We ran DFT-r2SCAN on Sn on Si's site in C54 TiSi2 in Fddd (remark: not checked against measurements) and found that its lowest principal value of the force dipole tensor (positive when it dilates the crystal) is 8.6 eV, its intermediate principal elastic dipole component (sign convention: positive = expansive) is 10.3 eV and its largest eigenvalue of the defect force-dipole tensor (positive when the defect expands the lattice) is 10.7 eV.

When F_{O}-B_{Mg} in magnesium oxide (MgO) in Fm-3m (charge-state-specific ground-state geometry) is calculated with DD-r2SCAN (remark: not checked against measurements), the minimum eigenvalue of the elastic dipole tensor P(q = +2), electron chemical potential at the VBM (positive for a defect that expands the host) is 2.1 eV, the intermediate principal value of the force dipole tensor (elastic dipole, positive for dilation of the crystal) in the +2 charge state, EF at the valence band top is 4.0 eV and the maximum eigenvalue of the elastic dipole tensor Pij for q = +2 and EF = E_VBM (positive = expansive) is 9.8 eV.

When the point defect Ge_{Zn} in wurtzite zinc oxide (charge-state-specific ground-state geometry) is calculated with DD-r2SCAN (remark: not checked against measurements), the minimum eigenvalue of the elastic dipole tensor P(q = +2), electron chemical potential at the VBM (positive for a defect that expands the host) is 3.8 eV, the intermediate principal value of the force dipole tensor (elastic dipole, positive for dilation of the crystal) in the +2 charge state, EF at the valence band top is 6.0 eV and the maximum eigenvalue of the elastic dipole tensor Pij for q = +2 and EF = E_VBM (positive = expansive) is 6.0 eV.

When As on N's site next to F on N's site in wurtzite GaN in P63mc (in its lowest form at each charge) is calculated with DFT-HSE06 (remark: not checked against measurements), the minimum eigenvalue of the elastic dipole tensor P(q = +2), electron chemical potential at the VBM (positive for a defect that expands the host) is 23.5 eV, the intermediate principal value of the force dipole tensor (elastic dipole, positive for dilation of the crystal) in the +2 charge state, EF at the valence band top is 30.9 eV and the maximum eigenvalue of the elastic dipole tensor Pij for q = +2 and EF = E_VBM (positive = expansive) is 33.6 eV.

We ran DFT-r2SCAN on N_{O}-F_{O} in monoclinic zirconia in P21/c (charge-state-specific ground-state geometry) (remark: not checked against measurements) and found that its minimum principal component of the elastic dipole tensor for q = 0 (positive = expansive) is 0.1 eV, its median of the three elastic dipole tensor eigenvalues for the defect with charge 0 (positive when the crystal tends to expand) is 2.1 eV and its highest principal component of the elastic dipole tensor, P_max (charge state 0, positive for expansion of the host) is 5.1 eV.

When the point defect Ta_{i} in wurtzite aluminum nitride in P63mc (at the energy minimum of the migration path) is calculated with DFT-PBEsol (remark: the supercell may bias an open shell's anisotropy; not checked against measurements), the minimum eigenvalue of the elastic dipole tensor P(q = +2), electron chemical potential at the VBM (positive for a defect that expands the host) is 15.8 eV, the intermediate principal value of the force dipole tensor (elastic dipole, positive for dilation of the crystal) in the +2 charge state, EF at the valence band top is 18.8 eV and the maximum eigenvalue of the elastic dipole tensor Pij for q = +2 and EF = E_VBM (positive = expansive) is 38.9 eV.

We ran DFT-r2SCAN on F_{i}-C_{O} in alpha-quartz silica (charge-state-specific ground-state geometry) (remark: not checked against measurements) and found that its minimum eigenvalue of the elastic dipole tensor P(q = -1), electron chemical potential at the VBM (positive for a defect that expands the host) is 0.6 eV, its intermediate principal value of the force dipole tensor (elastic dipole, positive for dilation of the crystal) in the -1 charge state, EF at the valence band top is 3.4 eV and its maximum eigenvalue of the elastic dipole tensor Pij for q = -1 and EF = E_VBM (positive = expansive) is 9.5 eV.

We ran DFT-r2SCAN on Si on Hf's site in HfO2 in Pca21 (in its lowest form at each charge) (remark: the supercell may bias an open shell's anisotropy; not checked against measurements) and found that its minimum eigenvalue of the elastic dipole tensor P(q = +1), electron chemical potential at the VBM (positive for a defect that expands the host) is -11.7 eV, its intermediate principal value of the force dipole tensor (elastic dipole, positive for dilation of the crystal) in the +1 charge state, EF at the valence band top is -3.5 eV and its maximum eigenvalue of the elastic dipole tensor Pij for q = +1 and EF = E_VBM (positive = expansive) is 4.1 eV.

When Vac_{In}-Si_{In} in bixbyite indium oxide in Ia-3 (charge-state-specific ground-state geometry) is calculated with DFT-r2SCAN (remark: not checked against measurements), the minimum eigenvalue of the elastic dipole tensor P(q = -2), electron chemical potential at the VBM (positive for a defect that expands the host) is -10.5 eV, the intermediate principal value of the force dipole tensor (elastic dipole, positive for dilation of the crystal) in the -2 charge state, EF at the valence band top is 0.0 eV and the maximum eigenvalue of the elastic dipole tensor Pij for q = -2 and EF = E_VBM (positive = expansive) is 10.8 eV.

We ran DFT-r2SCAN on the point defect As_{i} in 4H-silicon carbide (at the energy minimum of the migration path) (remark: not checked against measurements) and found that its minimum eigenvalue of the elastic dipole tensor P(q = +3), electron chemical potential at the VBM (positive for a defect that expands the host) is 29.2 eV, its intermediate principal value of the force dipole tensor (elastic dipole, positive for dilation of the crystal) in the +3 charge state, EF at the valence band top is 36.5 eV and its maximum eigenvalue of the elastic dipole tensor Pij for q = +3 and EF = E_VBM (positive = expansive) is 48.6 eV.

We ran DFT-r2SCAN on vanadium (V, which isn't a vacancy) on Si's site in β-Si3N4 in P63/m (in its lowest form at each charge) (remark: the supercell may bias an open shell's anisotropy; not checked against measurements) and found that its minimum principal component of the elastic dipole tensor for q = 0 (positive = expansive) is 6.7 eV, its median of the three elastic dipole tensor eigenvalues for the defect with charge 0 (positive when the crystal tends to expand) is 9.3 eV and its highest principal component of the elastic dipole tensor, P_max (charge state 0, positive for expansion of the host) is 12.3 eV.

When the point defect Ni_{Ga} in beta-gallium oxide in C2/m (charge-state-specific ground-state geometry) is calculated with DFT-HSE06 (remark: not checked against measurements), the minimum eigenvalue of the elastic dipole tensor P(q = +1), electron chemical potential at the VBM (positive for a defect that expands the host) is -6.6 eV, the intermediate principal value of the force dipole tensor (elastic dipole, positive for dilation of the crystal) in the +1 charge state, EF at the valence band top is -6.0 eV and the maximum eigenvalue of the elastic dipole tensor Pij for q = +1 and EF = E_VBM (positive = expansive) is -5.1 eV.

When Vac_{O}-Vac_{O} in α-quartz germanium dioxide in P3121 (charge-state-specific ground-state geometry) is calculated with DD-r2SCAN (remark: not checked against measurements), the minimum principal component of the elastic dipole tensor for q = 0 (positive = expansive) is -10.1 eV, the median of the three elastic dipole tensor eigenvalues for the defect with charge 0 (positive when the crystal tends to expand) is -2.8 eV and the highest principal component of the elastic dipole tensor, P_max (charge state 0, positive for expansion of the host) is -0.8 eV.

When the point defect Hf_{Al} in θ-copper dialuminide is calculated with DFT-PBEsol (remark: not checked against measurements), the lowest principal value of the force dipole tensor (positive when it dilates the crystal) is -0.4 eV, the intermediate principal elastic dipole component (sign convention: positive = expansive) is 3.6 eV and the largest eigenvalue of the defect force-dipole tensor (positive when the defect expands the lattice) is 6.2 eV.

When Vac_{O}-F_{O} in alpha-alumina in R-3c (at the energy minimum of the migration path) is calculated with DFT-PBEsol (remark: a rival form or path lies close; not checked against measurements), the minimum eigenvalue of the elastic dipole tensor P(q = +1), electron chemical potential at the VBM (positive for a defect that expands the host) is -4.6 eV, the intermediate principal value of the force dipole tensor (elastic dipole, positive for dilation of the crystal) in the +1 charge state, EF at the valence band top is -1.6 eV and the maximum eigenvalue of the elastic dipole tensor Pij for q = +1 and EF = E_VBM (positive = expansive) is 4.8 eV.

When the point defect Cu_{Sc} in L12 scandium trialuminide is calculated with RPBE (remark: not checked against measurements), the lowest principal value of the force dipole tensor (positive when it dilates the crystal) is -2.1 eV, the intermediate principal elastic dipole component (sign convention: positive = expansive) is -2.1 eV and the largest eigenvalue of the defect force-dipole tensor (positive when the defect expands the lattice) is -1.0 eV.

We ran DFT-r2SCAN on the point defect Si_{Ta} in theta-tantalum nitride in P-6m2 (remark: a doubtful electronic state; not checked against measurements) and found that its lowest principal value of the force dipole tensor (positive when it dilates the crystal) is -6.9 eV, its intermediate principal elastic dipole component (sign convention: positive = expansive) is -6.9 eV and its largest eigenvalue of the defect force-dipole tensor (positive when the defect expands the lattice) is 5.7 eV.

We ran DFT-PBEsol on Ge on Si's site next to a vacancy of Si in fluorite-type CoSi2 in Fm-3m (in the lowest form on its migration path) (remark: a rival form or path lies close; not checked against measurements) and found that its lowest principal value of the force dipole tensor (positive when it dilates the crystal) is -3.3 eV, its intermediate principal elastic dipole component (sign convention: positive = expansive) is -3.2 eV and its largest eigenvalue of the defect force-dipole tensor (positive when the defect expands the lattice) is -1.0 eV.

We ran DFT-r2SCAN on Vac_{Y}-Vac_{O} in cubic yttrium oxide in Ia-3 (charge-state-specific ground-state geometry) (remark: a doubtful electronic state; not checked against measurements) and found that its minimum eigenvalue of the elastic dipole tensor P(q = -3), electron chemical potential at the VBM (positive for a defect that expands the host) is 8.1 eV, its intermediate principal value of the force dipole tensor (elastic dipole, positive for dilation of the crystal) in the -3 charge state, EF at the valence band top is 9.0 eV and its maximum eigenvalue of the elastic dipole tensor Pij for q = -3 and EF = E_VBM (positive = expansive) is 20.5 eV.

We ran DD-r2SCAN on the point defect As_{i} in zinc-blende gallium arsenide (charge-state-specific ground-state geometry) and found that its minimum eigenvalue of the elastic dipole tensor P(q = +1), electron chemical potential at the VBM (positive for a defect that expands the host) is 9.9 eV, its intermediate principal value of the force dipole tensor (elastic dipole, positive for dilation of the crystal) in the +1 charge state, EF at the valence band top is 11.0 eV and its maximum eigenvalue of the elastic dipole tensor Pij for q = +1 and EF = E_VBM (positive = expansive) is 22.1 eV.

When O on N's site next to a vacancy of B in BN in F-43m (in its lowest form at each charge) is calculated with DFT-HSE06 (remark: not checked against measurements), the minimum eigenvalue of the elastic dipole tensor P(q = -1), electron chemical potential at the VBM (positive for a defect that expands the host) is -2.7 eV, the intermediate principal value of the force dipole tensor (elastic dipole, positive for dilation of the crystal) in the -1 charge state, EF at the valence band top is 5.3 eV and the maximum eigenvalue of the elastic dipole tensor Pij for q = -1 and EF = E_VBM (positive = expansive) is 5.8 eV.

We ran DFT-PBEsol on the point defect Pd_{i} in cubic diamond (carbon) (at the energy minimum of the migration path) (remark: the same calculation in r2SCAN missed its lab check) and found that its minimum principal component of the elastic dipole tensor for q = 0 (positive = expansive) is 43.4 eV, its median of the three elastic dipole tensor eigenvalues for the defect with charge 0 (positive when the crystal tends to expand) is 55.1 eV and its highest principal component of the elastic dipole tensor, P_max (charge state 0, positive for expansion of the host) is 93.8 eV.

We ran DD-r2SCAN on the point defect Co_{Hf} in HZO (HfZrO4) in Pc (ordered phase of the alloy, minimum-energy defect configuration at each q) (remark: the supercell may bias an open shell's anisotropy; not checked against measurements) and found that its minimum eigenvalue of the elastic dipole tensor P(q = -1), electron chemical potential at the VBM (positive for a defect that expands the host) is -4.7 eV, its intermediate principal value of the force dipole tensor (elastic dipole, positive for dilation of the crystal) in the -1 charge state, EF at the valence band top is -2.7 eV and its maximum eigenvalue of the elastic dipole tensor Pij for q = -1 and EF = E_VBM (positive = expansive) is 3.2 eV.

We ran DFT-r2SCAN on the point defect Fe_{Si} in disilicon dinitride oxide (Si2N2O) in Cmc21 (charge-state-specific ground-state geometry) (remark: the supercell may bias an open shell's anisotropy; not checked against measurements) and found that its minimum eigenvalue of the elastic dipole tensor P(q = -1), electron chemical potential at the VBM (positive for a defect that expands the host) is 6.9 eV, its intermediate principal value of the force dipole tensor (elastic dipole, positive for dilation of the crystal) in the -1 charge state, EF at the valence band top is 10.8 eV and its maximum eigenvalue of the elastic dipole tensor Pij for q = -1 and EF = E_VBM (positive = expansive) is 13.2 eV.